Q: What does r2SCAN give for Ti3Mo3Co7 in R3m (+1.5% biaxial strain in the (11-20) plane)?
A: The density of states within about 0.4 eV of the Fermi energy is 1.315 states/eV per atom, the E_strain is 7.465 meV atom⁻¹ and the average of the two in-plane principal stresses (tension taken as positive) is 6.156 GPa.

Q: What does LDA give for the indium copper sulfide InCuS in Pma2?
A: The density of states within about 0.4 eV of the Fermi energy is 0.199 states/eV per atom.

Task: estimate the PBE result for the Ta-Ru-Rh-Co compound Ta3Ru2Rh2Co5 in Pmm2 (-1.5% biaxial strain in the (001) plane).
Answer: density of states within about 0.4 eV of the Fermi energy 0.989 states/eV per atom, E_strain 6.842 meV atom⁻¹ and average of the two in-plane principal stresses (tension taken as positive) -5.557 GPa

Task: estimate the revTPSS result for VSi5C6 in P-4m2 (at 10 GPa).
Answer: density of states within about 0.4 eV of the Fermi energy 0.165 states/eV per atom

Q: What does vdW-DF-cx give for the thorium gallium carbide ThGa2C in R-3m?
A: The density of states within about 0.4 eV of the Fermi energy is 0.413 states/eV per atom.

Task: estimate the r2SCAN result for MnS2 (manganese disulfide) in Fd-3m.
Answer: density of states within about 0.4 eV of the Fermi energy 0.127 states/eV per atom, spin polarization near the Fermi level 34.18 % and largest local spin magnetic moment μ_spin 3.023 μ_B
In the lab, MnS2 (Pa-3) shows an ordered moment of 5 μB (for Mn, 4.2 K).

Q: What does PBEsol give for the tungsten tantalum chromium nitride WTa5Cr2N8 in C2/m (spins ferromagnetic)?
A: The density of states within about 0.4 eV of the Fermi energy is 0.429 states/eV per atom, the spin polarization near the Fermi level is -0.84 % and the largest local spin magnetic moment μ_spin is 0.539 μ_B.

Q: What does LDA give for Sn4Si4C5Ge3 in P3m1 (at 1.5 GPa)?
A: The density of states within about 0.4 eV of the Fermi energy is 0.158 states/eV per atom.

Task: estimate the r2SCAN result for In in Im-3m.
Answer: density of states within about 0.4 eV of the Fermi energy 0.457 states/eV per atom

Task: estimate the r2SCAN result for the Pt-Al compound PtAl in P4/mmm.
Answer: density of states within about 0.4 eV of the Fermi energy 0.319 states/eV per atom

Q: What does PBE give for VTi3Ge4Si4 in Imm2?
A: The density of states within about 0.4 eV of the Fermi energy is 0.689 states/eV per atom.

Task: estimate the PBEsol result for GeCO4 in P4/nbm (remark: doubtful).
Answer: density of states within about 0.4 eV of the Fermi energy 0.387 states/eV per atom